DFT-PBE run on NaCuVO₄ (#63) finished: net spin moment = 0.00 Bohr magnetons per atom
WC run on Nb₃VO₈ (#12) finished: net spin moment = 0.24 Bohr magnetons per atom
DFT (LDA) run on FeNbSe₄ (#187), biaxially strained by +2.4% in the (0001) plane, cell otherwise fixed finished: net spin moment = 0.25 Bohr magnetons per atom
PBE+D3(BJ) run on VPtTe₄ (#12), [001] axis strained uniaxially by -0.75% finished: net spin moment = 0.25 Bohr magnetons per atom
DFT (LDA) run on CuCrS2 (R3m), -2% biaxial strain in the (0001) plane finished: net spin moment = 0.74 Bohr magnetons per atom
DFT-PBEsol run on Fe₃Co₂Pt (#164) finished: net spin moment = 2.04 Bohr magnetons per atom
HSEsol run on VIrS₄ (#14), external pressure of 5 GPa finished: net spin moment = 0.34 Bohr magnetons per atom
PBE+U run on Rb2K2Co3O6 (C2/m) finished: net spin moment = 0.39 Bohr magnetons per atom
DFT-PBE run on FePdB2 (Amm2) finished: net spin moment = 0.37 Bohr magnetons per atom
LAK run on cadmium thiochromite thiospinel, ferromagnetic (001) sheets with alternating magnetization finished: net spin moment = 0.00 Bohr magnetons per atom [measured: CdCr2S4 (spinel, Fd-3m): saturation moment per atom 0.793 μB (single crystal, 4.2 K, vapor transport grown)]
DFT-PBE run on Fe₂NO₅ (#141) finished: net spin moment = 0.00 Bohr magnetons per atom
PW91 run on MnWF₆ (#148) finished: net spin moment = 0.38 Bohr magnetons per atom